Simulation summary

HSE06+D3(BJ) run on beryllium sulfate in I-4, -3% strain along [110], no Poisson relaxation finished: computed band-gap energy = 9.10 eV
B3LYP run on wurtzite copper(I) iodide in P6_3mc finished: computed band-gap energy = 2.66 eV [measured: CuI (zincblende, F-43m): band gap = 3.1 eV]